First-principles data

| crystal | space group | case | theory | remark | result |
|---|---|---|---|---|---|
| amorphous HfO2 on monolayer MoS2 | - | added Cl atom (bonded to 3 Mo at 2.45 to 2.46 Å; 1.5 Å into the monolayer MoS2 from the interface) at Cl on S's site with added H (charge +2; 0.6 Å into the monolayer MoS2 from the interface) in a stack | r2SCAN ΔSCF on HSE06+D3(BJ) geometries | atoms' shifts narrowly missed their lab check; one small model of the interface | core-level Cl 2p3/2 binding energy (from the valence band maximum of monolayer MoS2, calibrated to one measured line) 199.53 eV |
| cubic Y2O3 | Ia-3 | Si on Y's site next to interstitial H, charge +1, spin 1/2, on the Y site with 6 O at a mean 2.28 Å, about C1 symmetry, nucleus: O with 1 H at 1.00 Å and 3 Y at 2.26 to 2.37 Å, 3.1 Å from the atom with the most spin | r2SCAN on HSE06 geometries | this charge is never the stable one | quadrupole coupling eQVzz/h of ¹⁷O -6.78 MHz; net spin on the atom (in its Voronoi cell) 0.091 electrons |
| bcc tungsten | - | V_W-mediated Pd_W diffusion, path: the lowest for long-range travel | r²SCAN | - | migration barrier 1.90 eV |
| bare hexagonal La2O3(0001) | - | Cl atom (bonded to 3 La of the surface) of reacted SiMe3Cl (split into C3H9Si (on O) and Cl (on La)), coverage 0.83 per nm² | r2SCAN on r2SCAN+rVV10 geometries | other products may be lower | Bader charge of Cl (ground state) -0.79 e |
| Mo_2 on clean monoclinic WO₃(001) | - | lowest-energy structure found, unreacted with the surface | r2SCAN+rVV10 | this method missed its lab check; may include a change of the surface itself | energy per atom relative to the bulk metal 1.83 eV; binding energy per atom against free atoms (positive if bound) 4.16 eV |
| non-crystalline Ga-Zn oxide of metal composition Ga:Zn = 1:1 | - | O atom (neighbours Ga at 1.91 Å (which has 4 O), Ga at 1.92 Å (4 O), Zn at 1.98 Å (4 O), Zn at 2.25 Å (4 O)), pristine, quenched model 2, 1 eV broadening, energies calibrated against the measured ZnO peak | r2SCAN with half a core hole | such values missed their lab check; a learned potential made the glass | onset of the O K-edge absorption (where the cross-section reaches 0.25 Mb) 533.09 eV; centroid of the O K-edge absorption (over 528 to 548 eV) 539.02 eV; peak energy of the O K-edge absorption (1st of 3 peaks) 536.6 eV; peak energy of the O K-edge absorption (2nd of 3 peaks) 542.1 eV; peak energy of the O K-edge absorption (3rd of 3 peaks) 546.9 eV |
| elementary step Ni(PF₃)₄* → Ni(PF₃)₃* + PF₃* on NiSi(111) (Ni/Si termination) precovered with 3.9 CH₃ per nm² | - | cell cross-section 1.54 nm^2 | harmonic transition-state theory on rev-vdW-DF2 | this method missed its lab check on clean surfaces' barriers; the barrier may be too high, as the path starts above the reactants' lowest state; may be too fast, as any rise to the separated fragments isn't counted | log10 of the forward rate constant in s⁻¹ (200 °C) -2.8; log10 of the forward rate constant in s⁻¹ (300 °C) -0.3; log10 of the forward rate constant in s⁻¹ (400 °C) 1.5; log10 of the reaction probability per collision from the gas (300 °C, if the layer doesn't block it) -13.5 |
| gas-phase reaction CH3CH2N(CH3)CH3 → CH3CH2NCH3 + CH3 | - | - | a collision-limit estimate on ωB97M-V//PBE0-D3(BJ) with Lindemann falloff | not checked against measurements | log10 of an upper bound on the rate constant in s⁻¹ (300 °C, in 100 Pa of N2) -10.2 |
| bixbyite In2O3 | Ia-3 | N on O's site next to Zn on In's site, charge +4, C1 symmetry, local vibrational mode: the 3rd highest of 4 found about its light atoms | PBEsol at r2SCAN's lattice | its lab check passed, but had no case like this; the defect has a further local mode, which wasn't calculated | harmonic wavenumber 781 cm-1 |
| aqueous cleavage of the Ga-N bond of [Ga(OH)3-NH2]⁻ (a cluster model of GaN in an alkali) by F⁻ | - | 3 extra explicit H2O, [etchant] = 1 M, incoming ligand coordinates to the metal first | DLPNO-CCSD(T)/CBS//B3LYP-D4 plus ωB97M-V/SMD solvation | this method missed its lab check; continuum solvation is poor at so high a charge; the metal has fewer neighbors than in many solids, so may react far more easily than its film; the metal may hold too few waters; ωB97M-V's barriers on metals are below measured ones | Gibbs energy barrier at 25 °C (largest rise from the reactants or any minimum reached first) 65.3 kJ/mol; log10 of the Eyring rate per bond in s⁻¹ (25 °C, 1 mol/L of etchant) 1.3 |
| monoclinic zirconia | - | O self-interstitial complexed with Zr-site Ti, in the q = 0 charge state | r²SCAN | such values missed their lab check | initial-state O 1s binding-energy shift from the perfect crystal (one atom 1.1 Å from the defect's centre) 2.66 eV; initial-state O 1s binding-energy shift from the perfect crystal (one atom 1.5 Å from the defect's centre) 1.88 eV; initial-state O 1s binding-energy shift from the perfect crystal (one atom 2.1 Å from the defect's centre, the lower in value of 2 sorts there) -0.16 eV; initial-state O 1s binding-energy shift from the perfect crystal (one atom 2.1 Å from the defect's centre, the higher in value of 2 sorts there) 0.12 eV; initial-state O 1s binding-energy shift from the perfect crystal (one atom 2.2 Å from the defect's centre) 0.10 eV; initial-state O 1s binding-energy shift from the perfect crystal (one atom 2.7 Å from the defect's centre) 0.47 eV |
| oxygen interstitial close to the SiO₂/Si₃N₄ interface | - | d = 1.5 Å from interface 2 into a-Si₃N₄, bonding: 3 Si (q = +2), 2 Si (q = -2) | HSE | one site in one model; a metastable level; the defect moves or rebonds away from this site; its depth differs with its charge; this method missed its lab check | transition level above valence band of amorphous SiO2 (-1/-2) 3.98 eV; transition level below conduction band of amorphous SiO2 (-1/-2) 3.49 eV |
| amorphous In-Ga oxide (In:Ga = 1:2) | - | Ga atom (bonded to 5 O at 1.87 to 2.09 Å), defect-free, quenched sample 5 | r²SCAN | such values missed their lab check; a learned potential made the glass | quadrupole coupling C_Q of ⁷¹Ga 14.8 MHz; field-gradient asymmetry η 0.77 |
| hydroxylated (0001) surface of α-Al₂O₃ at a bridging OH coverage of 15.3 nm⁻² | - | band of the Mo-F stretch of F bonded to Mo (mixed with the Al-O stretch of OH bonded to two Al; the lower in wavenumber of 2 such; one mode per cell) at the reacting site before the step O-H* + O-MoF5* → (O)2MoF4* + HF (earlier: MoF6 binds at O-H and loses F as HF), supercell cross-section 1.4 nm² | GGA-PBEsol | not checked against measurements; less sure, as it couples to atoms that were held; rough, from few k-points | infrared intensity (per cell, summed over both in-plane directions) 58 km/mol |
| bare anatase TiO2(101) | - | N atom (in C4H12HfN2; bonded to 2 C and Hf) of the adsorbed product of the step Hf(NMe2)3* → Hf(NMe2)2* + NMe2* (earlier: Hf(NMe2)4 dissociates at its bond to NMe2), coverage 0.86 per nm² | PBEsol ΔSCF on r2SCAN+rVV10 geometries | its lab check passed, but had no case like this; the product may have lower forms | core-level N 1s binding energy (from the vacuum level of the adsorbate-free surface, calibrated to one measured line) 403.14 eV |
| interstitial H in amorphous In-Ge oxide (In:Ge = 5:1) | - | mean over sites | HSE | a learned potential made the glass; not checked against measurements; leaves out levels buried in the valence band, so may be too shallow; some of its traps are shallow in r2SCAN, and may ionise in a larger cell | filled Kohn-Sham defect level relative to the conduction band minimum (charge -1, as a hydroxyl beside two trapped electrons) -0.97 eV |